ordered GeS0.5Se0.5, freestanding sheet, +1% biaxial strain in its plane; r²SCAN (remark: doubtful: it relaxed to a cell whose proportions differ from the given one's by over 8%); energy relative to the unstrained cell: 1.309 meV/atom; mean in-plane stress, positive in tension: 0.464 N/m